First-principles data

With PBE, we obtain for neutral Si(Ge) in GeMoSi3W in No. 99 (24-atom cell, μ_i = μ_i(pure element)) (remark: doubtful: it includes the strain energy of another functional's geometry) a defect formation energy of -0.80 eV. Calculations on neutral Si(Ge) (site 2 of 3) in Ge3Si5 in No. 25 (in the germanium-rich limit, using a cell of 32 atoms) with MACE-MPA-0 (machine-learned potential) yield a defect formation energy of -0.03 eV. With PBEsol, we obtain for neutral V(Al) in D019 Al3Y in No. 194 (in the yttrium-rich limit, using a cell of 24 atoms) a defect formation energy of 1.10 eV. With MACE-MPA-0 (machine-learned potential), we obtain for neutral Zn(Be) (site 2 of 2) in Be2Cd3Te6Zn in No. 1 (36-atom cell, μ_i = μ_i(pure element)) a defect formation energy of -0.39 eV. Calculations on neutral V(O) (next to 2 Al, 1 Ga and 1 In) in Al2GaInO6 in No. 8 (30-atom cell, μ_i = μ_i(pure element)) with MACE-MPA-0 (machine-learned potential) yield a defect formation energy of 4.89 eV. Calculations on neutral In(Ga) (site 2 of 4) in AlGa4InN6 in No. 156 (36-atom cell, μ_i = μ_i(pure element)) with TPSS (remark: doubtful: it includes the strain energy of another functional's geometry) yield a defect formation energy of 1.35 eV. With optB88-vdW, we obtain for neutral V(Zr) in Si4TiZr in No. 22 (36-atom cell, μ_i = μ_i(pure element)) (remark: doubtful: it includes the strain energy of another functional's geometry) a defect formation energy of 3.48 eV. Calculations on a neutral Ge interstitial in MgGeNSb in P3m1 (36-atom cell, from the pure elements) with PBEsol yield a defect formation energy of 0.94 eV. Calculations on a neutral Ga vacancy (4-fold site) in Ga2O3 in P-1 (30-atom cell, Ga-rich) with PBE yield a defect formation energy of 8.99 eV. With PBEsol, we obtain for neutral V(S) in CdSTe2Zn2 in No. 8 (36-atom cell, μ_i = μ_i(pure element)) a defect formation energy of 2.94 eV. With PBE+D3(BJ), we obtain for neutral S(Mo) in MoSSe3W in No. 156 (24-atom cell, μ_i = μ_i(pure element)) a defect formation energy of 5.60 eV. With PET-OMat-S+D3(BJ) (machine-learned potential), we obtain for a neutral Ti vacancy (site 1 of 3) in HfTi3O8 in P2 (24-atom cell, from the pure elements) a defect formation energy of 15.25 eV. Calculations on neutral V(Mo) in MoSSe3Ta in No. 156 (24-atom cell, μ_i = μ_i(pure element)) with SevenNet-l3i5 (machine-learned potential) (remark: doubtful: it includes the strain energy of another functional's geometry) yield a defect formation energy of 4.16 eV. With PBE, we obtain for neutral Zr(Si) (site 2 of 2) in HfO8Si2Zr in No. 119 (36-atom cell, μ_i = μ_i(pure element)) a defect formation energy of 1.35 eV. Calculations on a neutral Zn interstitial in MgCdZn2O4 in P1 (32-atom cell, from the pure elements) with PET-OMat-S (machine-learned potential) yield a defect formation energy of 2.65 eV. With revPBE, we obtain for neutral V(Si) (site 4 of 10) in GeSi5 in No. 156 (in the silicon-rich limit, using a cell of 48 atoms) (remark: doubtful: it includes the strain energy of another functional's geometry) a defect formation energy of 2.75 eV.